DFT results

GaAl2P2As [#44]
functional: TASK
theoretical band gap: 2.35 eV

Fr2CuAgO4 [Amm2], +3% uniaxial strain along [100]
functional: DFT-HSE06
average volume per atom: 24.9 Å³ per atom

ordered Sc0.5In0.5N [#166], (0001) biaxial strain, ε = +1.6%
functional: optB86b-vdW
elastic strain energy: 7.769 meV atom⁻¹
average of the two in-plane principal stresses (tension taken as positive): 6.441 GPa

CuBO2 [#15]
functional: HSE06+D3
average distance between Cu and its 2 nearest neighbours: 1.893 Å

CaLaIr2 [#225]
functional: HSE12s+SOC
density of states within about 0.2 eV of the Fermi energy: 0.435 states/eV per atom
Fermi velocity averaged over the Fermi surface: 7.767 10⁵ m/s

Ca10CuAg [#139], (110) biaxial strain, ε = -2.4%
functional: DFT-HSE06
density of states within about 0.4 eV of the Fermi energy: 0.790 states/eV per atom
elastic strain energy: 6.034 meV atom⁻¹
average of the two in-plane principal stresses (tension taken as positive): -1.042 GPa

Sn2SeS3 [C2]
functional: DFT-PBEsol
enthalpy of formation: -0.31 eV atom⁻¹

Ga2AlP2As [P-3m1]
functional: DFT-PBEsol
average volume per atom: 17.1 Å³ per atom